DFT results

crystal & space group & system & functional & formation energy [eV] \\
\hline
pyrochlore bismuth iridate & - & neutral vacancy on the oxygen sublattice, site 8a at 0.12 0.12 0.12, O-rich & DFT (r2SCAN) & 1.67 \\
Tm$_2$Pd$_2$In & P4/mbm, No. 127 & neutral vacancy on the palladium sublattice, Pd-rich & DFT (r2SCAN) & 1.79 \\
Ni2Ge & Pnma & neutral Ge vacancy, Ge-rich & DFT (r2SCAN) & 1.55 \\
lanthanum copper oxyselenide & P4/nmm, No. 129 & neutral vacancy on the oxygen sublattice, O-rich & DFT (r2SCAN) & 6.60 \\
RhIn$_3$ & P4$_2$/mnm, No. 136 & neutral vacancy on the rhodium sublattice, Rh-rich & DFT (r2SCAN) & 1.75 \\
Fe$_4$Al$_3$ & I4/mmm, No. 139 & neutral vacancy on the aluminum sublattice, site 4e at 0 0 0.29, Al-rich & DFT (r2SCAN) & 2.01 \\
CaTi4(PO4)6 & R-3 & neutral P vacancy, P-rich & DFT (r2SCAN) & 12.16 \\
ordered W$_{0.75}$Mo$_{0.25}$ & Fm$\bar{3}$m, No. 225 & neutral vacancy on the tungsten sublattice, site 8c at 0.25 0.25 0.25, W-rich & DFT (r2SCAN) & 3.41 \\
Aurivillius-phase SrBi2Ta2O9 & Cmc21 & neutral O vacancy, site 8b at 0.25 0.02 0.3, O-rich & DFT (r2SCAN) & 3.77 \\
Mn$_3$RhN antiperovskite & - & neutral vacancy on the rhodium sublattice, Rh-rich & DFT (r2SCAN) & 1.79 \\
Ba$_3$Sr$_4$O$_7$ & Immm, No. 71 & neutral vacancy on the oxygen sublattice, site 4j at 0.5 0 0.07, O-rich & DFT (r2SCAN) & 6.41 \\
Cu3MgFe2O8 & R-3m & neutral Cu vacancy, Cu-rich & r2SCAN+U & 2.57 \\
Ta$_3$Ni$_2$Si & Fd$\bar{3}$m, No. 227 & neutral vacancy on the silicon sublattice, Si-rich & DFT (r2SCAN) & 4.03 \\
chalcopyrite BeSnP$_2$ & - & neutral vacancy on the beryllium sublattice, Be-rich & DFT (r2SCAN) & 3.61 \\
Ba$_2$ZnAs$_2$ & Ibam, No. 72 & neutral vacancy on the barium sublattice, Ba-rich & r2SCAN+rVV10 & 4.02 \\
WC-type molybdenum mononitride & P$\bar{6}$m2, No. 187 & neutral vacancy on the nitrogen sublattice, N-rich & DFT (r2SCAN) & 0.19 \\
Ag2BeSiTe4 & I-4 & neutral Be vacancy, Be-rich & r2SCAN+rVV10 & 1.45 \\
CaAlTaO5 & C2/c & neutral Al vacancy, Al-rich & DFT (r2SCAN) & 11.47 \\
Gd$_3$BiO$_3$ & C2/m, No. 12 & neutral vacancy on the oxygen sublattice, site 4i at 0.34 0 0.99, O-rich & DFT (r2SCAN) & 6.53 \\
Sr5Bi3 & P63/mcm & neutral Bi vacancy, Bi-rich & r2SCAN+rVV10 & 3.62 \\
SrPd3O4 & Pm-3n & neutral O vacancy, O-rich & DFT (r2SCAN) & 3.50 \\
Mo$_6$Fe$_7$ mu phase & - & neutral vacancy on the molybdenum sublattice, site 6c at 0 0 0.45, Mo-rich & DFT (r2SCAN) & 1.95 \\
Ba$_3$WN$_4$ & Pbca, No. 61 & neutral vacancy on the tungsten sublattice, W-rich & DFT (r2SCAN) & 6.83 \\
CuNb2O6 & Pbcn & neutral O vacancy, site 8d at 0.08 0.09 0.84, O-rich & DFT (r2SCAN) & 3.33 \\
HoWB$_4$ & Pbam, No. 55 & neutral vacancy on the holmium sublattice, Ho-rich & DFT (r2SCAN) & 5.96 \\
wurtzite gallium phosphide & - & neutral vacancy on the phosphorus sublattice, P-rich & DFT (r2SCAN) & 3.97 \\
Bi2(CO3)3 & I213 & neutral C vacancy, C-rich & DFT (r2SCAN) & 6.20 \\
Tb$_4$N$_2$Se$_3$ & C2/m, No. 12 & neutral vacancy on the selenium sublattice, site 2a at 0 0 0, Se-rich & DFT (r2SCAN) & 4.76 \\
ScRuSi & P-62m & neutral Sc vacancy, Sc-rich & DFT (r2SCAN) & 3.78 \\
WPt$_6$Cu$_5$ & Cmmm, No. 65 & neutral vacancy on the copper sublattice, site 2d at 0 0 0.5, Cu-rich & DFT (r2SCAN) & 0.89 \\
Sr$_2$Ti$_2$Sb$_2$OF$_2$ & I4/mmm, No. 139 & neutral vacancy on the strontium sublattice, Sr-rich & DFT (r2SCAN) & 4.19 \\
Zr$_2$Cu$_2$In & P4$_2$/mnm, No. 136 & neutral vacancy on the zirconium sublattice, site 4g at 0.31 0.69 0, Zr-rich & DFT (r2SCAN) & 2.71 \\